Zn7MgSe8 (F-43m), Sb_Mg, ordered alloy by DD-RSH-CAM => (+2/+3) level relative to the valence band maximum 0.40 eV, (+2/+3) level's depth below the conduction band minimum 2.80 eV, (+1/+2) level relative to the valence band maximum 0.92 eV, (+1/+2) level's depth below the conduction band minimum 2.28 eV, (0/+1) level relative to the valence band maximum 2.33 eV, (0/+1) level's depth below the conduction band minimum 0.87 eV
reactant complex of the gas-phase protolysis Ir(hfac)(CO)2 + N2H4 → Ir(NH2NH)(CO)2 + Hhfac, singlet; Hhfac: hexafluoroacetylacetone (enol), hfac: hexafluoroacetylacetonate by ωB97M-V//ωB97X-D3(BJ) (remark: not checked against measurements) => ΔH_298 with respect to the isolated reactants -34.9 kJ/mol
the gas-phase ligand exchange MoH2(EtCp)2 + AlH3 → MoH3(EtCp) + AlH2(EtCp) by r²SCAN-D4//ωB97X-D3(BJ) (remark: not checked against measurements) => ΔH_r(T = 298 K) 222.2 kJ/mol
Mg+Sn co-substituted rocksalt GaN (cation-site fractions: 25% Mg, 25% Sn), 0 GPa, Ga24Mg12Sn12N48 quasirandom supercell, single configuration by r²SCAN+rVV10 => ECN of N 5.8, average bond length of N 2.160 Å